{"formula": "O4 Sr1", "sg": "P2/m", "xc": "r2SCAN+D3(BJ)", "crystal density [g/cm^3]": 3.445, "avg. NN distance rNN [Å]": 1.605, "lattice parameter a [Å]": 3.448, "cell length b [Å]": 3.493, "lattice angle β of the conventional cell [deg]": 94.95, "⟨dNN⟩ (Sr site, 10-fold coordination) [Å]": 2.582}
{"formula": "Hg2 Pb1 Se1 Te2", "sg": "Cm", "xc": "r2SCAN", "crystal density [g/cm^3]": 7.185, "avg. NN distance rNN [Å]": 2.796, "lattice parameter a [Å]": 14.79, "cell length b [Å]": 4.567, "cell parameter along the c axis [Å]": 6.828, "lattice angle β of the conventional cell [deg]": 109.2}
{"formula": "C1 Ga1 Rh3", "sg": "Pm-3m", "xc": "r2SCAN", "crystal density [g/cm^3]": 10.03, "avg. NN distance rNN [Å]": 2.173, "lattice parameter a [Å]": 4.014, "⟨dNN⟩ (Rh site, 2-fold coordination) [Å]": 2.007}
{"formula": "Ge2 Ni1", "sg": "I4/mmm", "xc": "r2SCAN", "crystal density [g/cm^3]": 7.641, "avg. NN distance rNN [Å]": 2.529, "lattice parameter a [Å]": 3.407, "cell parameter along the c axis [Å]": 7.638, "minimum distance from Ni to any other atom [Å]": 2.563}
{"formula": "Al1 Rh1 Ru1 Ti1", "sg": "F-43m", "case": "-1.2% biaxial strain in the (110) plane", "xc": "r2SCAN", "crystal density [g/cm^3]": 8.491, "avg. NN distance rNN [Å]": 2.588, "shortest Ti–neighbor distance in the first coordination shell [Å]": 2.587, "maximum first-shell bond length around titanium [Å]": 2.626, "(110) out-of-plane strain [%]": 0.837}
{"formula": "As1 S6 Ta3", "sg": "P21/m", "xc": "rev-vdW-DF2", "crystal density [g/cm^3]": 7.214, "avg. NN distance rNN [Å]": 2.450, "lattice parameter a [Å]": 10.93, "cell length b [Å]": 3.433, "cell parameter along the c axis [Å]": 11.16, "lattice angle β of the conventional cell [deg]": 117.1}
{"formula": "Ni2 Ti2 Zn3", "sg": "C2/m", "xc": "r2SCAN", "crystal density [g/cm^3]": 7.100, "avg. NN distance rNN [Å]": 2.417, "lattice parameter a [Å]": 8.379, "cell length b [Å]": 3.990, "cell parameter along the c axis [Å]": 6.096, "lattice angle β of the conventional cell [deg]": 110.1}
{"formula": "B1 Mg2 Pd6", "sg": "Fm-3m", "case": "-1.5% uniaxial strain along [110]", "xc": "r2SCAN", "crystal density [g/cm^3]": 8.900, "avg. NN distance rNN [Å]": 2.228, "shortest Mg–neighbor distance in the first coordination shell [Å]": 2.807, "maximum first-shell bond length around magnesium [Å]": 2.856, "average strain perpendicular to the loading direction [%]": 0.494}
{"formula": "Hf3 Rh2 Ru1", "sg": "P4/mmm", "xc": "PBEsol", "crystal density [g/cm^3]": 13.94, "avg. NN distance rNN [Å]": 2.787, "lattice parameter a [Å]": 3.236, "cell parameter along the c axis [Å]": 9.585, "⟨dNN⟩ (Ru site, 8-fold coordination) [Å]": 2.787}
{"formula": "Ba1 Pb2", "sg": "Pnma", "xc": "r2SCAN", "crystal density [g/cm^3]": 7.868, "avg. NN distance rNN [Å]": 3.280, "lattice parameter a [Å]": 10.07, "cell length b [Å]": 7.385, "cell parameter along the c axis [Å]": 12.53, "⟨dNN⟩ (Pb site, 3-fold coordination) [Å]": 3.113}
{"formula": "Cd3 Se1 Te2", "sg": "P-3m1", "xc": "r2SCAN", "crystal density [g/cm^3]": 7.035, "avg. NN distance rNN [Å]": 2.956, "lattice parameter a [Å]": 4.197, "cell parameter along the c axis [Å]": 10.39, "⟨dNN⟩ (Cd site, 6-fold coordination) [Å]": 2.979}
{"formula": "C4H6AuF6N2P", "sg": "Pa-3", "case": "+1% uniaxial strain along [110]", "xc": "rVV10", "crystal density [g/cm^3]": 3.062, "avg. NN distance rNN [Å]": 1.346, "shortest P–neighbor distance in the first coordination shell [Å]": 1.648, "maximum first-shell bond length around phosphorus [Å]": 1.648, "average strain perpendicular to the loading direction [%]": -0.268}
{"formula": "Hf1 Se3 Sr1", "sg": "Cmcm", "xc": "r2SCAN", "crystal density [g/cm^3]": 6.224, "avg. NN distance rNN [Å]": 2.738, "lattice parameter a [Å]": 10.15, "cell length b [Å]": 10.20, "cell parameter along the c axis [Å]": 10.37, "⟨dNN⟩ (Se site, 2-fold coordination) [Å]": 2.641}
{"formula": "S3 Sn1", "sg": "P4/nmm", "xc": "r2SCAN", "crystal density [g/cm^3]": 4.060, "avg. NN distance rNN [Å]": 2.586, "lattice parameter a [Å]": 3.621, "cell parameter along the c axis [Å]": 13.41, "⟨dNN⟩ (S site, 6-fold coordination) [Å]": 2.864}
{"formula": "MnFeCo2As2", "sg": "Pmc21", "xc": "PBEsol", "crystal density [g/cm^3]": 8.660, "avg. NN distance rNN [Å]": 2.299, "lattice parameter a [Å]": 3.562, "cell length b [Å]": 6.809, "cell parameter along the c axis [Å]": 5.985, "⟨dNN⟩ (As site, 9-fold coordination) [Å]": 2.414}
{"formula": "Cs2 I6 Nb1", "sg": "Fm-3m", "case": "-2.4% biaxial strain in the (110) plane", "xc": "r2SCAN", "crystal density [g/cm^3]": 4.836, "avg. NN distance rNN [Å]": 3.074, "shortest Cs–neighbor distance in the first coordination shell [Å]": 4.023, "maximum first-shell bond length around cesium [Å]": 4.203, "(110) out-of-plane strain [%]": 2.008}